Simulation summary

formula & case & theory & remark & result \\
\hline
a free-standing (001) film of 6 cation layers cut from tetragonal (P42/nmc) ZrO2 & indexed on a 3.6 × 3.6 × 5.2 Å cell, with 2 HF taken up on each face per 26 Å² cell & LDA on r2SCAN+rVV10 geometries & not checked against measurements; it may have no barrier to the lower form; sensitive to the arrangement of H; only metastable & magnitude of the vacuum-level offset between the two faces 0.01 eV \\
m-Hf0.5Zr0.5O2 (110) slab in vacuum (P21/c, 8 cation layers) & Hf and Zr in alternate planes, with 4 H2O taken up on each face per 38 Å² cell & r2SCAN+rVV10 & not checked against measurements; some molecules are loosely bound and turn easily; sensitive to the arrangement of H & magnitude of the vacuum-level offset between the two faces 0.12 eV; change in ionization potential relative to the bare film (from the bulk VBM, averaged over both surfaces) 0.60 eV \\
m-HfO2 (111) slab in vacuum (P21/c, 2 cation layers) & with 4 H2O taken up on each face per 49 Å² cell & LDA on r2SCAN+rVV10 geometries & not checked against measurements; sensitive to the arrangement of H & magnitude of the vacuum-level offset between the two faces 0.01 eV \\
8-cation-layer unsupported (100) slab of anatase TiO2 (space group I41/amd) & 2×1 cell, with 2 H2O taken up on each face per 72 Å² cell & LDA on r2SCAN+rVV10 geometries & not checked against measurements; sensitive to the arrangement of H & magnitude of the vacuum-level offset between the two faces 0.01 eV \\